| crystal | symmetry | case | theory | volume [Å^3/atom] |
|---|---|---|---|---|
| Na3AsS4 | P-421c | +2.4% biaxial strain in the (100) plane | PBE+D3(BJ) | 21.5 |
| Cd3SSeTe | P3m1 | - | TPSS | 30.5 |
| Ti6GaSb | P-6m2 | pressure: 10 GPa | PET-OMat-S (machine-learned potential) | 15.9 |
| TaNbO5 | Pm | [100] axis strained uniaxially by -2.25% | GGA-PBEsol | 13.6 |